Calculated properties

MoLaKO4 (P4/nmm) was studied in DFT (PBEsol) (remark: without LO-TO splitting), where its highest-frequency Γ mode without LO–TO splitting equals 754 cm-1.